First-principles data

Compound & Symmetry & Case & Theory & Result \\
\hline
PdPtGe (100) surface & P4/nmm & 3.8 Å slab & PBEsol & E_surf 1.41 J m⁻² \\
beta-Nb2C & P-31m & lanthanum substitutional on niobium, 16.7% La doping & HSE06 & density of states within about 0.4 eV of the Fermi energy 0.434 states/eV per atom \\
Hf2ZrW3C6 & C2/m & neutral zirconium on the hafnium site, supercell size: 24 atoms & r²SCAN-L & density of states within about 0.4 eV of the Fermi energy 0.287 states/eV per atom \\
Zr3Ir2AuAl3 & P-62m & (10-10) surface, 18.9 Å film & r²SCAN+SOC & density of states within about 0.2 eV of the Fermi energy 0.430 states/eV per atom \\